{"formula": "YbCo2", "sg": "Fd-3m", "case": "+3% biaxial strain in the (001) plane, other dimensions held", "xc": "DFT-PBEsol", "remark": "without LO-TO splitting", "top zone-centre optical mode [cm⁻¹]": 233}
{"formula": "PtS", "sg": "P42/mmc", "case": "+1.5% shear strain between [110] and [001]", "xc": "DFT-PBEsol", "remark": "without LO-TO splitting", "top zone-centre optical mode [cm⁻¹]": 476}
{"formula": "Rb4SeTe", "sg": "R-3m", "xc": "DFT-r2SCAN", "remark": "without LO-TO splitting", "top zone-centre optical mode [cm⁻¹]": 104}
{"formula": "Na2SiSeO6", "sg": "R3", "case": "+2.25% biaxial strain in the (11-20) plane, other dimensions held", "xc": "DFT-PBEsol", "remark": "without LO-TO splitting", "top zone-centre optical mode [cm⁻¹]": 739}
{"formula": "Cu7Si", "sg": "Fm-3m", "xc": "DFT-PBEsol", "remark": "without LO-TO splitting", "top zone-centre optical mode [cm⁻¹]": 288}
{"formula": "ScMg4Sr", "sg": "F-43m", "case": "+1.6% [110] uniaxial strain", "xc": "DFT-PBEsol", "remark": "without LO-TO splitting", "top zone-centre optical mode [cm⁻¹]": 319}
{"formula": "TiP2O6F2", "sg": "P-3m1", "xc": "rVV10", "remark": "without LO-TO splitting", "top zone-centre optical mode [cm⁻¹]": 1110}
{"formula": "Ga3AlN4", "sg": "R3m", "case": "+0.8% uniaxial strain along [11-20]", "xc": "DFT-r2SCAN", "remark": "without LO-TO splitting", "top zone-centre optical mode [cm⁻¹]": 783}